Calculated properties

With r2SCAN+rVV10, we obtain for C₅H₁₅NO₇P₂ (P1̄) a hole effective mass along a direction 4° from [101] of 8.1 m0, a hole effective mass at 21° from the normal to the ac plane of 14 m0 and a hole effective mass along a direction 29° from [111̄] of 22 m0.